Simulation summary

AM05 gives a Hf-on-Zr substitution in orthorhombic Zr2Ni2GeSb (Fdd2) (1 in 8) a DOS within ~0.4 eV of EF of 0.404 states/eV per atom.
r²SCAN predicts that Bi substituting for W in hP12-WB2 (P63/mmc) (25% Bi) has a DOS within ~0.4 eV of EF of 0.224 states/eV per atom.
PBEsol gives Ba2LuIrO6 (Fm-3m) a DOS within ~0.4 eV of EF of 0.409 states/eV per atom, a spin polarization P close to the Fermi level of -30.01 % and a highest spin moment of any atom of 0.896 μ_B.
HISS predicts that neutral interstitial Se in tetragonal PdNi5Se8 (I-4m2) (28-atom cell) has a DOS within ~0.4 eV of EF of 0.353 states/eV per atom.
HSE06 gives a N-on-O substitution (next to 4 Ga) in cubic MgGa5O8 (F-43m) (6.25% N) a DOS within ~0.4 eV of EF of 0.041 states/eV per atom.
vdW-DF-C09 gives SrRhIrGe2 (F222) a DOS within ~0.4 eV of EF of 0.323 states/eV per atom.
vdW-DF2 gives orthorhombic CaMgAg6 (Pmm2) a DOS within ~0.4 eV of EF of 0.345 states/eV per atom.
PBEsol predicts that tetragonal YAgCu (I4mm) has a DOS within ~0.4 eV of EF of 0.415 states/eV per atom.
r2SCAN+rVV10 predicts that cubic TaFe2Sn (Fm-3m) (remark: not the ground state) has a DOS within ~0.4 eV of EF of 0.902 states/eV per atom, a spin polarization P close to the Fermi level of -58.62 % and a highest spin moment of any atom of 2.074 μ_B.
GFN1-xTB (tight binding) gives a Ta-on-Nb substitution in 3R-niobium diselenide (14.3% Ta) (remark: doubtful: it relaxed to a cell whose proportions differ from the given one's by over 8%) a DOS within ~0.4 eV of EF of 0.990 states/eV per atom.
r2SCAN+SOC gives Cl substituting for Se (next to 2 Sc and 4 Y) in YScSe2 (P4/mmm) (1 in 16) a DOS within ~0.4 eV of EF of 0.610 states/eV per atom.
rev-vdW-DF2 predicts that Mg2WRh3 (P4/mmm) has a DOS within ~0.4 eV of EF of 0.633 states/eV per atom.
HSE06 gives a Na-on-Zr substitution (15-fold site) in orthorhombic Zr3AlC (Cmcm) (1 in 18) a DOS within ~0.4 eV of EF of 0.467 states/eV per atom.
vdW-DF2 predicts that a neutral Au interstitial in Y2Pt3AuAl4 (P-4m2) (30-atom cell) has a DOS within ~0.4 eV of EF of 0.511 states/eV per atom.
r²SCAN gives orthorhombic MnCo3PtNi3 (Pmm2) a DOS within ~0.4 eV of EF of 0.808 states/eV per atom, a spin polarization P close to the Fermi level of -60.74 % and a highest spin moment of any atom of 3.572 μ_B.
HSE06 gives tetragonal V8Rh (I4/mmm) a DOS within ~0.4 eV of EF of 0.887 states/eV per atom.
PBEsol gives a neutral Sr antisite on the Sb site in cubic SrAu4Sb (F-43m) (24-atom cell) a DOS within ~0.4 eV of EF of 0.258 states/eV per atom.
r²SCAN predicts that a Sc-on-Y substitution (site 1 of 3) in tetragonal Y5Ag (P4/mmm) (1 in 20) has a DOS within ~0.4 eV of EF of 1.450 states/eV per atom.
HSE06 predicts that monoclinic Hf2Zr2FeNiAs2 (Pm) has a DOS within ~0.4 eV of EF of 0.514 states/eV per atom.
HSE06 predicts that a neutral vacant Al site in tetragonal NbPd9Al2 (P4/mmm) (48-atom cell) has a DOS within ~0.4 eV of EF of 0.350 states/eV per atom.
LDA predicts that Mo3Al2C (P4132) has a DOS within ~0.4 eV of EF of 0.673 states/eV per atom.
HISS predicts that a Pb-on-Ga substitution (site 1 of 3) in rhombohedral FeGa (R-3m) (1 in 13) has a DOS within ~0.4 eV of EF of 0.214 states/eV per atom, a spin polarization P close to the Fermi level of -6.54 %, a M_tot per cell of 31.65 μ_B and a highest spin moment of any atom of 2.869 μ_B.
vdW-DF3-opt2 predicts that tetragonal Sr2NiPt3Ge4 (P-4m2) has a DOS within ~0.4 eV of EF of 0.548 states/eV per atom.
PBEsol predicts that a neutral Al vacancy (next to 5 Ag and 7 Al) in Ag3Al5 (P2/m) (32-atom cell) has a DOS within ~0.4 eV of EF of 0.329 states/eV per atom.